Calculated properties

## CHCHC* dissociating to CHC* + CH* on Al/Cu-terminated η2 CuAl(001) in the b < c < a axis convention
rev-vdW-DF2 results
remark: not checked against measurements
ΔE of reaction with adsorbates at infinite separation: 0.50 eV

## amorphous Ga-Zn oxide (Ga:Zn = 1:2), O atom (of a hydroxyl; neighbours Zn at 1.99 Å (which has 4 O), Zn at 2.01 Å (4 O), Zn at 2.03 Å (5 O); H at 0.985 Å; 0.99 Å from the defect) at interstitial H (charge +1; as a hydroxyl; nearest metals Zn at 2.4 Å, Zn at 2.4 Å, Zn at 2.4 Å, Ga at 2.6 Å and Zn at 2.8 Å)
r2SCAN ΔSCF results
remark: a learned potential made the glass; includes a lasting rearrangement of the glass; without the cell's charged background, about 0.2 eV higher per unit of positive charge
O 1s core-level shift (CLS) from the mean O binding energy in the pristine film: 0.80 eV

## amorphous gallium zinc oxide with an atomic Ga:Zn ratio of 1:5, O atom (bonded to 4 Zn; 3.10 Å from the defect) at interstitial H (charge -1; as a hydroxyl; nearest metals Zn at 2.2 Å, Zn at 2.3 Å, Zn at 2.3 Å, Zn at 2.4 Å and Zn at 2.5 Å)
DFT-r2SCAN results
remark: not checked against measurements; a learned potential made the glass; it may ionize in a larger cell; metals trap two of the electrons, and in HSE06 such forms are almost never as stable as charge +1; without the cell's charged background, about 0.2 eV higher per unit of positive charge; with the core hole its sign may differ
initial-state oxygen 1s core-electron binding energy minus its mean value in the film without defects: -0.32 eV
O 1s binding energy shift in the initial-state approximation, relative to the same atom without the defect: -0.05 eV

## bare cubic TaN(100), distorted, surface N atom (bonded to 4 Ta, and to C of the adsorbate; 0.3 Å above the adsorbate-free surface's top heavy atom) beside intact adsorbed EtCOOH, coverage 0.65 per nm²
RPBE ΔSCF on r2SCAN+rVV10 geometries results
remark: its lab check passed, but had no case like this; the thin slab distorts; the surface is metastable, as it has a lower form; the slab is probably too thin, so it may be 0.4 eV off; at best metastable, as a reacted form is lower
E_B(N 1s) (E_F = 0, calibrated to one experimental line): 398.56 eV
N 1s CLS relative to the substrate component: 0.11 eV

## H adatom on Br-precovered, Si-terminated TaSi2(10-12) (7.9 Br/nm²), surface cell area 1.53 nm²
rev-vdW-DF2 results
remark: the surface itself rearranges; the layer has a lower arrangement that the search missed; may include a further rebuilding of the surface
minimum adsorbate–surface H–Si distance: 1.71 Å
minimum adsorbate–surface H–Ta distance: 1.90 Å

## nickel monoaluminide (NiAl) (Pm-3m, #221), vacancy-mediated migration of scandium, occupying the Ni lattice site, associated with a missing Ni atom
DFT-r2SCAN results
remark: not checked against measurements; an upper bound; activation energies built on it missed their lab check
3D migration barrier: 2.86 eV
E_saddle,max (solute hops) − E_min (solute–vacancy pair): 1.05 eV

## amorphous indium gallium oxide with an atomic In:Ga ratio of 1:2, O atom (bonded to 1 In and 2 Ga; 1.68 Å from the defect) at interstitial H (charge +1; as a hydroxyl; nearest metals Ga at 2.5 Å, Ga at 2.6 Å, Ga at 2.8 Å, Ga at 2.9 Å and In at 3.1 Å)
LAK on r2SCAN geometries results
remark: such values missed their lab check; a learned potential made the glass; includes a lasting rearrangement of the glass
¹⁷O QCC (C_Q): -3.75 MHz

## reaction MoCp2Cl2* → MoCpCl2* + (Cp)* on Mo(110) precovered with 9.1 CO per nm², surface cell area 1.75 nm²
optB88-vdW//rev-vdW-DF2 results
remark: the same calculation in rev-vdW-DF2 missed its lab check on clean surfaces' barriers; the barrier may be far too high, as the path may not begin at the reactant's lowest pose; any barrier to entering the layer is left out; no saddle, and the path may rise further
E_max(proposed path) − E(gas-phase reactant): -0.99 eV